First-principles data

HSE06-D3(BJ)//r2SCAN+rVV10 gives the reaction O-SnBr3* + NH3 → O-SnBr2(NH2)* + HBr (co-reactant's ligand exchange; following O-H* + SnBr4 → O-SnBr3* + HBr; the grafted Sn is bonded to one O of the surface) on α-cristobalite SiO2(101) with a single-silanol density of 4.9 nm⁻² (A_cell = 1.63 nm²) (remark: not checked against measurements) an energy of adsorption of the unreacted species (exothermic taken as negative) of -1.21 eV, a net energy change from isolated reactants to isolated products of 0.76 eV, a reaction energy ΔE at the best site sampled, with reactants and products at infinite separation of 0.72 eV, an energy change on going from infinitely separated reactants to surface-bound products, before any desorb of 0.26 eV and an energy change on desorption of the product molecule (adsorbed → gas) of 0.50 eV.
RPBE//r2SCAN+rVV10 gives the etch step CH3F(g) → CH3 (on 1 Si) + F (on 1 Si) (CH3F breaking its C-F bond) on bare Si(111), with adatoms and rest atoms (2×2) (1.54 nm² cell) (remark: not checked against measurements) an adsorption energy of the unreacted molecule (negative = exothermic) of 0.09 eV and a product energy with respect to the separated reactants of -3.25 eV.
ωB97M-V//r2SCAN+rVV10 predicts that the reaction N-H* + VO(OiPr)3 → N-VO(OiPr)2* + iPrOH (first ligand exchange) on β-Si3N4(0001) surface with 6.0 NH2/nm² and 6.0 NH/nm² (in-plane supercell area 1.50 nm²) (remark: not checked against measurements) has a precursor-state adsorption energy before reaction (negative = bound) of -0.96 eV, an E(separated products) − E(separated reactants) of -0.21 eV, a reaction energy excluding product desorption (separated reactants to adsorbed products) of -0.67 eV and an energy needed to release the adsorbed product into the gas phase of 0.46 eV.